DFT results

| Compound | Symmetry | Theory | Ratio of the cost of moving an electron between two ions to its orbitals' spread by hopping | Ratio U/W of the frontier d bands by constrained RPA | Repulsion U in the frontier d bands by constrained RPA [eV] |
|---|---|---|---|---|---|
| orthorhombic Re2VO9 | No. 36 | constrained RPA (on r2SCAN's bands without spin) | 3.98 | 5.25 | 2.9 |
| perovskite copper(II) selenite | - | constrained RPA (on PBEsol's bands without spin) | 3.15 | 2.14 | 1.6 |